Calculated properties

r2SCAN gives SrTiGeO5 (C2/c) an electrons per atom (filled shells, O 2p) of 5.0 and a band centre from the valence band top (filled shells, O 2p) of -2.03 eV.
r2SCAN predicts that Sr2Au3P (Fmmm) has an energy of formation of -0.88 eV per atom.
r2SCAN gives SrCaCuO3 (C2/m) an elastic constant (C44) of 49.2 GPa, an elastic constant (C55) of 55.7 GPa, an elastic constant (C66) of 89.4 GPa, an elastic constant (C15) of 22.7 GPa, an elastic constant (C25) of 14.6 GPa and an elastic constant (C35) of -5.0 GPa.
r2SCAN+U shifted to the HSE06 gap predicts that PbMnF6 (Fm-3m) has an onset of direct absorption at 10 per μm of 3.97 eV, a direct absorption at 589 nm of 0.00 per μm and an efficiency of an ideal solar cell 0.5 μm thick by direct absorption of 0.1 %.
r2SCAN predicts that Hf3Zr3FeTe2 (P-62m) has a net moment of 0.16 μB per atom.
r2SCAN gives NaTbP2S6 (P-1) a bulk over shear modulus of 1.76, a longitudinal sound speed of 4.02 km/s, a transverse sound speed of 2.29 km/s, a mean sound speed of 2.54 km/s, a Debye temperature of 267 K and a minimum lattice thermal conductivity of 0.60 W/(m K).
HSE06 predicts that HgBiAs (R3m) has a calculated band gap of 0.00 eV.
r2SCAN gives the 119Sn Mössbauer parameters of Sc2Ti2Sn2O (I4/mmm) an isomer shift against CaSnO3 or SnO2 (Sn) of 1.76 mm/s, a quadrupole splitting (Sn) of 0.22 mm/s and a field gradient Vzz (Sn) of -2.50 ×10²¹ V/m².